Computed values

Q: What does r2SCAN molecular dynamics give for one impact of a neutral 50 eV Ar atom on fluorinated monoclinic HfO2(-111), with 18.3 F per nm², after adding 6.1 HF per nm² (incident along the normal, on a line that passes 1.12 Å from H 2.2 Å below the top and 0.58 Å from O 2.9 Å below the top, slab at 0 K) (remark: the total energy wasn't well conserved; one trajectory, not a mean)?
A: The kinetic energy of the atoms remaining in or on the target in the last MD frame (273 fs) is 20.83 eV, the potential energy change at the end of the simulation (273 fs) is 17.34 eV and the heat carried away to the surrounding material via damping during the entire 273 fs simulation is 12.88 eV.